When the initial uptake of RuO4 after the inhibitor butylamine (100 Pa; a full layer wherever it stays) on bare TiN(100) versus amorphous Si3N4 with 4.3 NH2 and 4.3 NH per nm² (precursor at 10 Pa) is calculated with transition-state theory on r2SCAN+rVV10 (no better than guessing on published processes) (remark: this method missed its lab check on sticking probabilities; first steps on ideal surfaces, not a film's selectivity; one patch of a glass that a learned potential made; the slab has a lower form; this approach missed its lab check on selectivity; uptake on Si3N4 may be too low; uptake on TiN(100) is rough), the lg of the uptake rate on TiN(100) relative to that on Si$_{3}$N$_{4}$, at 250 °C is 1.0.